## PdSnSe$_{3}$ (C2/m, no. 12), Al atom occupying a Pd lattice site, substituted fraction x = 1/6
DFT (LDA) results
remark: doubtful: it includes the strain energy of another functional's geometry
substitutional energy: -0.4 eV

## TiIr (Cmcm, no. 63), (010) face, film thickness 12.2 Å
DFT (LDA) results
remark: doubtful: it includes the strain energy of another functional's geometry
surface energy per unit area: 2.9 J/m²

## TaIr (Pmma, no. 51), W atom occupying a Ta lattice site (site 1 of 2), substituted fraction x = 1/12
DFT-HSE06 results
substitutional energy: 0.7 eV

## HfZrTaS$_{6}$, As atom occupying a S lattice site (next to 1 Hf and 2 Zr) in a sheet, substituted fraction x = 1/18
DFT-r2SCAN results
lattice parameter a: 3.570 angstrom
b-axis lattice constant: 18.66 angstrom
z$_{max}$ − z$_{min}$ of the atomic positions: 3.189 angstrom
⟨d⟩ from the doped site to its 3 NNs: 2.620 angstrom
change in the in-plane area per atom: 0.936 %

## Y$_{5}$BiSc$_{2}$O$_{12}$ (P1, no. 1)
AM05 results
remark: doubtful: it includes the strain energy of another functional's geometry
alloy formation enthalpy from the R-3 parent compounds Y$_{3}$ScO$_{6}$ and Bi$_{3}$ScO$_{6}$: 5.216 meV per atom

## In2Al4P3As3 (P3m1)
DFT-r2SCAN results
lattice parameter a: 4.030 angstrom
c lattice constant: 19.95 angstrom

## MgB$_{2}$S$_{4}$ (I4/m, no. 87)
DFT-PBEsol results
elastic modulus C$_{13}$: 8.90 GPa
elastic modulus C$_{33}$: 175.7 GPa
elastic modulus C$_{44}$: 15.47 GPa
isotropic Poisson ratio (VRH): 0.228
polycrystalline longitudinal sound velocity: 5.561 km/s
speed of sound (shear waves, polycrystal): 3.300 km/s

## Sc3Ti5N8 (R-3m), neutral Ti-on-Sc antisite, 32-atom cell
DFT-r2SCAN results
DOS within ~0.4 eV of E$_{F}$: 0.372 states/eV per atom

## Y$_{3}$In$_{3}$ZrTe$_{8}$ (R-3m, no. 166)
HISS results
computed HOMO-LUMO gap: 0.083 eV

## ordered CaIr$_{2}$Ga$_{1.5}$Al$_{0.5}$ (P-4m2, no. 115), neutral Ga vacancy (4-fold site), 30 atoms per supercell, pure elements as reference
r2SCAN+SOC results
remark: doubtful: it includes the strain energy of another functional's geometry
defect formation energy: 2.2 eV

## Co$_{2}$ZnSi (P4/mmm, no. 123)
DFT-HSE06 results
remark: doubtful: it includes the strain energy of another functional's geometry
ΔE$_{f}$: -0.1 eV per atom

## CaPuO$_{4}$ (R-3m, no. 166)
PBEsol+U+SOC results
highest spin moment of any atom: 2.304 Bohr magnetons
magnitude of the largest atomic orbital magnetic moment: 1.265 Bohr magnetons